First-principles data

Within r2SCAN+rVV10, the band of the bend of NH bonded to Mo and N (the lower in wavenumber of 2 such; one mode per cell) at the reacting site after the step O-MoCl4* + N2H4 → O-MoCl3(NHNH2)* + HCl (earlier: MoCl5 binds at O-H and loses Cl as HCl) on alpha-cristobalite SiO2 (101) surface carrying 4.9 × 10¹⁴ single silanols/cm² (computational cell 1.6 nm² in area) (remark: not checked against measurements; the product may have lower forms) is found to have an infrared band strength per cell for out-of-plane polarisation of 29 km/mol.